First-principles data

1. Cd<sub>4</sub>ZnS<sub>5</sub>(11-20) surface (R3m, No. 160), 8.1 Å thin film: HISS electron affinity (EA) 3.79 eV
2. VAlO<sub>3</sub>(1 0 0) surface (P2<sub>1</sub>/m, No. 11), 9.8 Å thin film: r²SCAN (remark: not the ground state) electron affinity (EA) 4.10 eV
3. CdO (cadmium oxide) (P6<sub>3</sub>/m, No. 176), (0001) surface, 3.7 Å thin film: HSE electron affinity (EA) 3.90 eV
4. Na<sub>2</sub>Li<sub>2</sub>CaBi<sub>2</sub>(11-20) surface (R-3m, No. 166), 12.3 Å thin film: GGA-PBEsol electron affinity (EA) 3.26 eV
5. Cd3Zn2S2Se3 (R3m), (11-20) surface, 8.2 Å film: GGA-PBEsol electron affinity (EA) 4.17 eV
6. Mg<sub>3</sub>BN<sub>3</sub> (magnesium boron nitride) (P6<sub>3</sub>/m, No. 176), (0001) surface, 6.7 Å thin film: HSE electron affinity (EA) 2.45 eV
7. Mo2SSeTe2 (Cm, no. 8), 2D form, 3L: LDA (remark: doubtful) electron affinity (EA) 4.49 eV
8. SrTlO<sub>2</sub>Br(0 1 0) surface (P2<sub>1</sub>/m, No. 11), 8.7 Å thin film: HSE electron affinity (EA) 2.93 eV
9. Al3PAs2 (I-4m2), (100) surface, 6.0 Å film: HSE12 electron affinity (EA) 4.94 eV
10. MgPtO3 (R3c), (11-20) surface, 10.3 Å film: r²SCAN electron affinity (EA) 6.01 eV
11. vacancy-ordered double perovskite Cs2HfBr6 (Fm-3m), (111) surface, 6.2 Å film: r²SCAN electron affinity (EA) 2.74 eV
12. BaAg<sub>2</sub>GeS<sub>4</sub>(0 1 0) surface (I222, No. 23), 10.3 Å thin film: PBEsol+D3(BJ) electron affinity (EA) 4.08 eV
13. SrH<sub>2</sub>PbO<sub>2</sub>Br<sub>2</sub>(0 1 0) surface (Cm, No. 8), 10.1 Å thin film: TM electron affinity (EA) 2.17 eV
14. LiZnCl<sub>3</sub>, neutral chlorine vacancy (V<sub>Cl</sub>) (4-fold site) in a sheet, calculated in a cell of 40 atoms: HSE (remark: doubtful) electron affinity (EA) 3.51 eV
15. K2CaSn2S4 (C2/m), (100) surface, 6.5 Å film: WC electron affinity (EA) 2.07 eV
16. SnI2O6F2, sheet: r²SCAN electron affinity (EA) 3.54 eV
17. Sc4S5Se (C2/m), (010) surface, 7.4 Å film: GGA-PBEsol electron affinity (EA) 4.59 eV
18. KSnH(1 0 0) surface (Ama2, No. 40), 14.0 Å thin film: SCAN electron affinity (EA) 2.64 eV
19. Zr2Se3Te, sheet: r²SCAN+rVV10 electron affinity (EA) 5.03 eV
20. Sn3O4 (P21/c), sheet, 2 layers: BEEF-vdW electron affinity (EA) 3.09 eV
21. marrite (AgPbAsS<sub>3</sub>), (0 0 1) surface, 10.8 Å thin film: HSE electron affinity (EA) 3.50 eV
22. ScOCl, Te substituting for Cl in a sheet, 1 in 8: HSE (remark: doubtful) electron affinity (EA) 5.49 eV
23. InSiS<sub>3</sub> (P-31m, No. 162), isolated sheet, 2 layers thick: HSE12s electron affinity (EA) 4.23 eV
24. BeCN<sub>2</sub>(1 0 0) surface (I-4m2, No. 119), 5.9 Å thin film: MGGAC electron affinity (EA) 1.36 eV
25. SnSSe (C2/c, No. 15), isolated sheet, 3 layers thick: rVV10 electron affinity (EA) 5.54 eV
26. Ca<sub>2</sub>AsH(1 0 0) surface (P4/nmm, No. 129), 8.7 Å thin film: GGA-PBEsol electron affinity (EA) 1.74 eV
27. AlP (aluminum phosphide) (P4<sub>2</sub>/mnm, No. 136), (0 0 1) surface, 11.7 Å thin film: WC electron affinity (EA) 3.83 eV
28. ZnO (Pbca), (001) surface, 8.4 Å film: optB88-vdW electron affinity (EA) 4.59 eV [expt.: ZnO (P63mc): electron affinity = 4.17 eV]
29. MgCd<sub>2</sub>Se<sub>2</sub>Te(11-20) surface (P3m1, No. 156), 4.4 Å thin film: GGA-PBEsol electron affinity (EA) 3.53 eV
30. Ga<sub>3</sub>Al<sub>2</sub>N<sub>2</sub>As<sub>3</sub>(11-20) surface (R3m, No. 160), 7.3 Å thin film: HSE electron affinity (EA) 3.64 eV
31. LiBC (lithium borocarbide) (P6<sub>3</sub>/mmc, No. 194), (11-20) surface, 8.2 Å thin film: r²SCAN electron affinity (EA) 3.17 eV
32. GaAl<sub>2</sub>As<sub>2</sub>Sb(0 1 0) surface (Imm2, No. 44), 18.5 Å thin film: LDA electron affinity (EA) 4.31 eV